First-principles data

r2SCAN meta-GGA predicts that Cl on Se's site at the coherent twin boundary on (111) in ZnSe in F-43m (a rotation twin, charge +1) (remark: not checked against measurements) has a segregation energy (on the site nearest the fault plane, negative if bound, from the side of the polar fault on which the guest's energy is lower) of -0.014 eV.

transition-state theory on rev-vdW-DF2//r²SCAN+rVV10 predicts that RuO4 adsorbed on a full inhibitor layer of trichloro(propyl)silane (bound by Si(nPr)Cl3 → SiC3H7Cl* + 2 Cl*; 1.3 per nm²), less one molecule per cell, on bare Ru(0001) (1.57 nm² cell, gas at 10 Pa) (remark: not checked against measurements; with estimated vibrations) has a log10 of the equilibrium fractional coverage by the intact molecule, ignoring reactions (250 °C) of 0.0.

r2SCAN meta-GGA gives RhAl in Pm-3m (in shear on (112) along [-1-11], other stresses relaxed) (remark: this method missed its lab check) an ideal shear strength (first peak of the true stress) of 13.8 GPa and a ratio of the ideal strength to the shear modulus of 0.118.

CCSD(T)//ωB97X-D3(BJ) predicts that the gas-phase DEA reaction GeBrI + e⁻ → GeI + Br⁻ (remark: not checked against measurements) has a thermochemical threshold energy at 0 K of 0.03 eV.

PBE0-D3(BJ)/SMD//B3LYP-D4 with no outer waters gives the aqueous complexation reaction [Ru(H2O)6]3+ + C6H5N3 = [Ru(C6H5N3)(H2O)5]3+ + H2O (ligand, in any protonation state: benzotriazole) (remark: the same calculation in ωB97M-V/SMD missed its lab check; the method's mean absolute error on like measurements is 8.8 log units) a log10 of the binding constant at 25 °C of 8.3.

LAK + Boltzmann transport with a constant mean free path predicts that B2 PdIn (structure optimized with r2SCAN) (remark: the same calculation in r2SCAN missed its lab check) has an apparent carrier density from the size of the mean Hall coefficient at 295 K of 9.15 ×10²² cm⁻³ and a Hall mobility at 295 K per nm of mean free path of 0.748 cm²/(V s).

r2SCAN meta-GGA predicts that an O atom (bonded to 1 In, 1 Ga and 1 Zn; 2.20 Å from the defect) at interstitial H (charge -1; as a hydroxyl; nearest metals Ga at 2.5 Å, Ga at 2.5 Å, Ga at 2.8 Å, Ga at 2.9 Å and In at 3.0 Å) in amorphous InGaZnO4 (remark: not checked against measurements; a learned potential made the glass; metals trap two of the electrons, and in HSE06 such forms are almost never as stable as charge +1; includes a lasting rearrangement of the glass; without the cell's charged background, about 0.2 eV higher per unit of positive charge; with the core hole its sign may differ) has an initial-state O 1s binding-energy shift (relative to its element's mean in the defect-free film) of 0.19 eV and an initial-state O 1s binding-energy shift (relative to the same atom without the defect) of 0.22 eV.

RPBE//r²SCAN+rVV10 predicts that the reaction Al* + 3 F* + 2 Ga(NMe2)3(g) → AlF(NMe2)2(g) + 2 GaF(NMe2)2(g) at the added Al atom (originally bonded to 5 F) on alpha-AlF3 (01-12) slab with one surplus AlF3 formula unit on the surface (simulation cell with a 1.92 nm² cross-section parallel to the surface) (remark: r2SCAN+rVV10 missed its lab check on which materials etch) has an overall reaction energy per atom removed of 2.10 eV.

HSE06 + Boltzmann transport with a constant mean free path predicts that Zr5Al3C in P63/mcm (structure optimized with r2SCAN) (remark: the same calculation in r2SCAN missed its lab check; so anisotropic that a polycrystal's value can lie far from the mean) has an ordinary weak-field Hall coefficient at 295 K (negative if electron-like) (field along a) of -6.33 ×10⁻¹⁰ m³/C, an ordinary weak-field Hall coefficient at 295 K (negative if electron-like) (field along c) of 15.2 ×10⁻¹⁰ m³/C and an ordinary weak-field Hall coefficient at 295 K (negative if electron-like) (averaged over directions) of 0.860 ×10⁻¹⁰ m³/C.

binary-encounter-Bethe (BEB) theory on Hartree-Fock orbitals with an ωB97M-V threshold gives gaseous PtF6 (name: platinum hexafluoride) (remark: not checked against measurements; its ionization threshold is unsure; Hartree-Fock's electronic state may differ from DFT's) an electron-impact ionization rate coefficient (Maxwellian electrons, kT = 2 eV) of 5.8e-18 m³/s, an electron-impact ionization rate coefficient (Maxwellian electrons, kT = 3 eV) of 1.4e-16 m³/s, an electron-impact ionization rate coefficient (Maxwellian electrons, kT = 5 eV) of 2.4e-15 m³/s and an electron-impact ionization rate coefficient (Maxwellian electrons, kT = 10 eV) of 2.6e-14 m³/s.

RPBE predicts that an N dangling bond (backed by two Ga and one Al) near the interface of Si3N4 on the polar faces of Al0.25Ga0.75N (1.0 Å into the Al0.25Ga0.75N from interface 2, the N face, (000-1), of Al0.25Ga0.75N against Si3N4, total charge 0, reaction: N-H + H′2 → N-H′ + HH′) (remark: one path at one site in one model; an end point may not be fully relaxed; the path dips below its end; not checked against measurements) has a reaction energy (final less initial state) of 0.00 eV.

BEEF-vdW on rescaled rev-vdW-DF2 geometries gives the IrSi(011) slab with one Ta atom substituted at the Ir site 0.6 Å below its Si-terminated surface (lattice constants ordered b < a < c) (remark: the same calculation in rev-vdW-DF2 missed its lab check on pure metals) a substitution energy (Ta taken from solid Ta, Ir returned to solid Ir) of 1.44 eV and a segregation energy (from the like site 3.5 Å deep, negative if this site is favored) of 0.61 eV.

PBEsol ΔSCF on r²SCAN geometries gives As on Si's site next to interstitial N in diamond cubic Si in Fd-3m (charge 0, atom: As with 4 Si at 2.38 to 2.76 Å, part of the defect) (remark: such values missed their lab check; one k-point can split like atoms by about 0.3 eV) a core-level As 3d binding-energy shift (relative to As on Si's site at charge +1) of -0.95 eV.

harmonic transition-state theory on r²SCAN+rVV10//rev-vdW-DF2 predicts that the decomposition of surface-bound Mo(CO)3 to surface-bound Mo(CO)2 and CO on silicon-terminated Mo3Si(110) (remark: the same calculation in rev-vdW-DF2 missed its lab check on barriers; an earlier saddle may be higher) has a log10 of the forward rate constant in s⁻¹ (200 °C) of 6.8, a log10 of the forward rate constant in s⁻¹ (300 °C) of 7.8, a log10 of the forward rate constant in s⁻¹ (400 °C) of 8.5 and a log10 of the backward rate constant in s⁻¹ (300 °C, per site at unit coverages) of 10.2.

harmonic transition-state theory on r²SCAN+rVV10//rev-vdW-DF2 gives the reaction Ta(NH3)F5* → Ta(NH2)(HF)F4* on N-terminated ε-TaN(10-11) (remark: the same calculation in rev-vdW-DF2 missed its lab check on barriers; the barrier may be far too high, as the path may not begin at the reactant's lowest pose; only an estimate, as no saddle converged) a log10 of the forward rate constant in s⁻¹ (200 °C) of -14.4, a log10 of the forward rate constant in s⁻¹ (300 °C) of -9.5, a log10 of the forward rate constant in s⁻¹ (400 °C) of -6.1 and a log10 of the backward rate constant in s⁻¹ (300 °C) of 0.2.

ωB97M-V//ωB97X-D3(BJ) gives the gas-phase DI channel e⁻ + TaCl4Br → 2e⁻ + TaCl4⁺ + Br (remark: not checked against measurements) a thermochemical threshold energy at 0 K of 10.00 eV.

HSE06 (relaxed in HSE06) predicts that N_O in amorphous In-Ga-Zn-O (In:Ga:Zn = 1:2:1) (O site with O–Ga bonds of 1.82, 1.85 and 2.09 Å before defect formation, ε_F at the CBM, μ = ½E(N2) and ½E(O2)) (remark: a learned potential made the glass; not checked against measurements, and a related check on crystals missed; one site in one model; includes a lasting rearrangement of the glass) has a formation energy (charge +1) of 4.58 eV and a formation energy (charge 0) of 4.36 eV.

TASK predicts that an O vacancy near the interface of HfO2/SiO2 on Si(110) (in HfO2 (amorphous), distance 0.9 Å to the first SiO2–HfO2 boundary, interface 2, site with 3-fold hafnium coordination) (remark: one site in one model; a lower structure may be missing; the same calculation in HSE06 missed its lab check) has a transition level above valence band of Si (+2/0) of 0.69 eV.

HSE06-D3(BJ)//r²SCAN+rVV10 predicts that the reaction Zn* + F* + CH3SH(g) → Zn(SCH3)* + HF(g) at a top Zn atom (originally bonded to 4 F and 1 O) on fluorinated wurtzite ZnO(10-10), with 11.9 F per nm² (1.34 nm² cell) (remark: not checked against measurements; the surface is metastable, as it has a lower form) has a reaction energy of the ligand's uptake of -0.81 eV.

ωB97M-V/SMD//B3LYP-D4 predicts that the aqueous SiCl3-Cl + F⁻ reaction (Si–Cl scission) (microsolvated by 3 extra waters, 1 mol/L etchant, associative route) (remark: this method missed its lab check) has an electronic energy of the reactant complex relative to the separated reactants of -15.1 kJ/mol, an electronic energy of the first transition state relative to the separated reactants (Si-F forms) of -17.8 kJ/mol, an electronic energy of the intermediate relative to the separated reactants (adduct) of -101.8 kJ/mol, an electronic energy of the second transition state relative to the separated reactants (Si-Cl breaks) of -88.0 kJ/mol and an electronic energy of the product complex relative to the separated reactants of -143.5 kJ/mol.

rev-vdW-DF2 predicts that isolated Ti atom on a suspended pristine 1H-TaS2 monolayer (remark: the same calculation in r2SCAN+rVV10 missed its lab check) has a binding energy (at its deepest site, against the free atom, positive if bound) of 6.58 eV, an energy relative to the free atom (at the transition state for passing through) of -3.00 eV, an energy relative to bulk Ti (at its deepest site) of -1.20 eV and an energy relative to bulk Ti (at the transition state for passing through) of 2.38 eV.

transition-state theory on r²SCAN+rVV10 gives the reaction [C4H9O3P]H* + MoF6 → [C4H9O3P]MoF5* + HF at a full inhibitor layer of butylphosphonic acid (bound by BuPO3H2 + OH* → PC4H10O3* + H2O; 5.4 per nm²), less one molecule per cell, on amorphous Al2O3 with 7.2 OH per nm² (1.11 nm² cell, gas at 10 Pa) (remark: not checked against measurements; from a constrained structure, not a true saddle; one patch of a glass that a learned potential made; the reference layer relaxed to a lower form; the slab has a lower form; with estimated vibrations) a Arrhenius activation energy of the reaction from the adsorbed state (400 °C) of 0.62 eV, a log10 of the prefactor of the reaction from the adsorbed state in s⁻¹ (400 °C) of 9.8, a log10 of the rate constant of the reaction from the adsorbed state in s⁻¹ (400 °C) of 5.2 and a log10 of the reaction probability per collision (400 °C) of -3.9.

DFT (PBEsol) gives the Mo monomer on Ta(110) with a quarter of the first-layer atoms replaced by Mg (remark: not checked against measurements; a lower route may have been missed; the adatom is metastable, as it's lower once it enters or rearranges the surface; the added element's arrangement is assumed) a hopping diffusion barrier in the easiest direction of 1.698 eV and a barrier for exchange with a surface atom of 1.147 eV.

RPBE//r²SCAN+rVV10 gives the reaction Zr(TMEDA)* + 4 F* → ZrF4(TMEDA)(g) (TMEDA = tetramethylethylenediamine) at the added Zr atom (originally bonded to 6 F) on β-ZrF4(100) with one added ZrF4 unit (1.54 nm² cell) (remark: not checked against measurements) a desorption energy of the etch product of -0.64 eV.

r2SCAN meta-GGA predicts that O vacancy with added H near the amorphous HfO2/amorphous InGaZn4O7 interface (1.0 Å into the a-HfO2 from interface 1) (remark: one site in one model; the passivant doesn't stay bonded at the defect; its depth differs with its charge; this method missed its lab check) has a O-H bond length (charge state +3) of 0.986 Å, a harmonic O-H stretch wavenumber (charge state +3) of 3308 cm-1, an anharmonic O-H stretch wavenumber (charge state +3) of 3011 cm-1, a harmonic O-D stretch wavenumber (charge state +3) of 2408 cm-1 and an anharmonic O-D stretch wavenumber (charge state +3) of 2252 cm-1.

ωB97M-V//ωB97X-D3(BJ) predicts that the gas-phase ligand exchange WOCl4 + Al(N(CH3)2)3 → WO(N(CH3)2)Cl3 + Al(N(CH3)2)2Cl has a Eckart tunneling factor at the highest transition state (100 °C) of 1, a Eckart tunneling factor at the highest transition state (200 °C) of 1, a Eckart tunneling factor at the highest transition state (300 °C) of 1 and a Eckart tunneling factor at the highest transition state (400 °C) of 1.

scalar-relativistic ωB97M-V gives the Ag + In system (two neutral atoms in free space) (most stable electronic state found, E = 0 for the dissociated atoms) (remark: not checked against measurements) an interaction energy (1.4 Å apart) of 47.47 eV, an interaction energy (1.5 Å apart) of 30.49 eV, an interaction energy (1.6 Å apart) of 19.36 eV, an interaction energy (1.8 Å apart) of 7.127 eV, an interaction energy (2 Å apart) of 1.829 eV and an interaction energy (2.2 Å apart) of -0.463 eV.

ωB97M-V//ωB97X-D3(BJ) gives gaseous TaMe4 (name: tetramethyltantalum) a Ta 5d share of the extra electron's orbital in the relaxed anion of 85 %, a H 1s share of the extra electron's orbital in the relaxed anion of 11 % and a root-mean-square radius of the extra electron's orbital in the relaxed anion of 1.6 Å.

r²SCAN-D4/SMD//B3LYP-D4 predicts that the aqueous cleavage of the Si-Si bond of SiH2(OH)-Si(SiH3)3 (a cluster model of silicon) by F⁻ (3 further explicit waters, etchant at 1 mol/L, associative path) (remark: this method missed its lab check) has a Gibbs energy of the reactant complex relative to the separated reactants (25 °C) of 12.3 kJ/mol, a Gibbs energy of the first transition state relative to the separated reactants (Si-F forms, 25 °C) of 31.9 kJ/mol, a Gibbs energy of the first intermediate relative to the separated reactants (adduct, 25 °C) of 28.9 kJ/mol, a Gibbs energy of the second transition state relative to the separated reactants (Si-Si breaks, 25 °C) of 46.6 kJ/mol, a Gibbs energy of the second intermediate relative to the separated reactants (with the bond broken and a new group on the center, 25 °C) of 6.5 kJ/mol and a Gibbs energy of the third transition state relative to the separated reactants (H transfer, 25 °C) of 5.6 kJ/mol.

DFT (PBEsol) predicts that AlN in the flat-layer P6_3/mmc-type hexagonal structure (planarity imposed), 27.1% of cation sites occupied by Sc (cell and ions relaxed to zero stress, single Al35Sc13N48 SQS cell) (remark: not checked against measurements) has an energy relative to the wurtzite phase of 64.2 meV per formula unit.

DD-RSH-CAM predicts that a substitutional Hf impurity at the Be site in wurtzite beryllium oxide (remark: spin-orbit coupling matters here, and is left out; less sure for a partly filled d or f shell; the host's gap may be too wide) has a transition level above valence band (-1/-3) of 9.74 eV, a transition level below conduction band (-1/-3) of 1.93 eV, a transition level above valence band (-3/-4) of 9.84 eV and a transition level below conduction band (-3/-4) of 1.83 eV.

B2GP-PLYP-D3(BJ)//ωB97X-D3(BJ) predicts that the dissociative attachment of a free electron to CrO2Br (gas phase, products CrO2⁻ and Br) (remark: not checked against measurements; spin-contaminated) has a thermochemical threshold energy at 0 K of 1.32 eV.